First-principles data

Crystal	Space group	Method	Result
IrNi2Fe3	Cmmm	r²SCAN	PDOS(E_F) of iron 3d orbitals per eV per atom of Fe 0.69; PDOS(E_F) of nickel 3d orbitals per eV per atom of Ni 0.46; PDOS(E_F) of iridium 5d orbitals per eV per atom of Ir 0.90
Y5CSe4	I4/m	r²SCAN	PDOS(E_F) of yttrium 4d orbitals per eV per atom of Y 0.75; PDOS(E_F) of carbon 2p orbitals per eV per atom of C 0.071; PDOS(E_F) of selenium 4p orbitals per eV per atom of Se 0.068